{"compound": "hydroxylated rutile SnO2(110) (OH_t 4.7 nm⁻², OH_br 4.7 nm⁻²)", "system": "surface Sn atom (bonded to 5 O, and to O of the adsorbate; 2.0 Å below the adsorbate-free surface's top heavy atom) beside the adsorbed product of the step OH* + CF3COOH → O2CCF3* + H2O, adsorbate coverage of 0.78 per nm²", "method": "r²SCAN ΔSCF on r²SCAN+rVV10 geometries", "remark": "its lab check passed, but had no case like this; the product may have lower forms", "core-level Sn 3d5/2 binding-energy shift (relative to the substrate's own line) [eV]": 0.31, "initial-state part of the Sn 3d5/2 shift (relative to the substrate's own line) [eV]": 0.17, "final-state (screening) part of the Sn 3d5/2 shift (relative to the substrate's own line) [eV]": 0.14}
{"compound": "hydroxylated wurtzite ZnO(0001) (5.6 bridging OH/nm²)", "system": "Sn atom (in C2H7O3Sn; bonded to 3 O, and to 2 O of the surface) of the adsorbed product of the step O-Sn(OMe)3* + H2O → O-Sn(OH)(OMe)2* + MeOH (earlier: Sn(OMe)4 monomer binds at O-H and loses OMe as MeOH), adsorbate coverage of 0.92 per nm²", "method": "HSE06 ΔSCF on r²SCAN+rVV10 geometries", "remark": "not checked against measurements; the slab has an unscreened polarization field; the product may have lower forms", "core-level Sn 3d5/2 binding-energy shift (relative to Sn bonded to 4 O in gaseous Sn(OMe)4) [eV]": -3.11}